Calculations on monoclinic ZrO$_2$ (P21/c) alloyed with Zn and Mo at 3.12% and 3.12% of the metal sites, respectively (stress-free, one quasi-random Zr30ZnMoO64 cell) with r2SCAN+rVV10 yield an average first-shell bond length of Mo of 1.955 Å.